First-principles data

When HF adsorbed on aminated monoclinic HfO2(001), with 3.8 bridging NH2 and 3.8 bridging OH per nm² (coverage 0.95 per nm², intact) is calculated with r2SCAN+rVV10 (remark: the surface is metastable, as it has a lower form; at best metastable, as a reacted form is lower in r2SCAN+rVV10), the adsorbate charge state from Bader charge analysis (net charge, electron gain negative) is -0.07 e and the shift in the local vacuum level above the surface upon adsorption is 0.50 eV. When tetragonal (P42/nmc) ZrO2 with Gd on 6.25% of the cation sites and compensating vacancies on 1.56% of the O sites (clamped to the polar phase's (001) plane at +3% biaxial strain, in its own lowest orientation, one quasi-random Zr30Gd2O63 cell) is calculated with r2SCAN+rVV10 (remark: the tetragonal cell is distorted, and is tetragonal only on average), the effective coordination number (ECN) of Gd is 7.5, the average bond length of Gd is 2.373 Å, the effective coordination number (ECN) of Zr is 6.0, the average bond length of Zr is 2.131 Å, the effective coordination number (ECN) of O is 3.1 and the average bond length of O is 2.141 Å. We ran ωB97X-D3(BJ) on gaseous SiF4(NMe3) (name: tetrafluoro(trimethylamine)silicon) and found that its smallest silicon–fluorine internuclear separation (central atom to ligand) is 1.605 Å, its maximum centre-to-ligand Si–F distance is 1.614 Å, its d(Si–N) is 2.108 Å, its smallest ∠(F–Si–F) is 96 degrees, its maximum bond angle θ(F-Si-F) is 119 degrees and its smallest F–Si–N valence angle is 84 degrees. When a C atom (in C6H6, which has no bond to the surface; bonded to H and 2 C; one of 6 alike) of reacted Mo(C6H6)2 (split into C6H6Mo (on O and Ru) and C6H6 (with no bond to the surface)) on Ru(0001)-p(2×2)-O (θ = 1/4, hcp sites) (coverage 0.99 per nm²) is calculated with r2SCAN ΔSCF on r2SCAN+rVV10 geometries (remark: its lab check passed, but had no case like this; other products may be lower; a charge-transfer final state, so the main line may lie higher), the C 1s binding energy (referenced to the Fermi level, calibrated to one measured line) is 284.43 eV. We ran a collision-limit estimate on ωB97M-V//PBE0-D3(BJ) on the gas-phase reaction LuMe3 → LuMe2 + Me (remark: not checked against measurements) and found that its upper bound on log10(k∞/s⁻¹) at 200 °C is -13.6, its upper bound on log10(k∞/s⁻¹) at 300 °C is -8.1 and its upper bound on log10(k∞/s⁻¹) at 400 °C is -4.3. When TiCl4 adsorbed on a full inhibitor layer of acetic acid (bound by AcOH + OH* → C2H3O2* + H2O; 3.4 per nm²), less one molecule per cell, on amorphous SiO2 with 4.1 OH per nm² (1.45 nm² cell) is calculated with transition-state theory on ωB97M-V//r2SCAN+rVV10 (remark: not checked against measurements; one patch of a glass that a learned potential made; the slab has a lower form; with estimated vibrations), the Arrhenius activation energy of molecular desorption at 250 °C is 0.89 eV, the 150 °C rate constant for desorption as the intact molecule, as log10(k/s⁻¹) is 6.3, the 250 °C rate constant for desorption as the intact molecule, as log10(k/s⁻¹) is 8.4 and the 350 °C rate constant for desorption as the intact molecule, as log10(k/s⁻¹) is 9.7. We ran RPBE//r2SCAN+rVV10 on the reaction Sn* + F* + HI(g) → SnI* + HF(g) at a top Sn atom (originally bonded to 6 F) on SnF4(001) (1.65 nm² cell) (remark: not checked against measurements) and found that its ligand-uptake reaction energy is -0.47 eV. We ran ωB97M-V//ωB97X-D3(BJ) on gaseous SO (name: sulfur monoxide) and found that its energy change on structural relaxation of the cation after vertical ionization is -0.15 eV and its energy change of the anion on relaxation from the neutral geometry is -0.16 eV. We ran HSE06 on an O vacancy with added F near the interface of amorphous Al2O3 on amorphous In3GaZn2O8 (6.7 Å into the amorphous In3GaZn2O8 from interface 2) (remark: one site in one model; the defect moves or rebonds away from this site; a lower structure may be missing; not checked against measurements) and found that its energy required to remove the F atom to a free atom, with the Fermi level at the VBM of amorphous In3GaZn2O8 is 1.08 eV, its binding energy of F relative to a free F atom (positive if bound), Fermi level at midgap of amorphous In3GaZn2O8 is 2.21 eV and its detachment energy of fluorine as a free atom when the Fermi level lies at the conduction band edge of amorphous In3GaZn2O8 is 3.34 eV. We ran r2SCAN+rVV10 on a free-standing (112) film of 4 cation layers cut from tetragonal (P42/nmc) ZrO2 (indexed on a 3.6 × 3.6 × 5.2 Å cell, bare) (remark: not checked against measurements; the film left that phase as it relaxed, and what it became depends on the search) and found that its interlayer separation Δz between cation planes 1 and 2 (plane 1 at the surface, two-face average) is 1.163 Å and its interlayer separation Δz between cation planes 2 and 3 (plane 1 at the surface, two-face average) is 2.582 Å. When the gas-phase insertion reaction of SiH2 with SiH(CH3)3 giving CH3SiH2SiH(CH3)CH3 is calculated with CCSD(T)//ωB97X-D3(BJ), the molar reaction enthalpy ΔrH at T = 298 K is -213.4 kJ/mol. When a C dangling bond (backed by three Si) near the interface of nitrided SiO2 on 4H-SiC(11-20) (0.8 Å into the 4H-SiC from interface 1) is calculated with HISS (remark: one site in one model; the same calculation in HSE06 failed its lab check), the effective electron correlation energy, U_eff, of the defect in charge state 0 is 2.41 eV.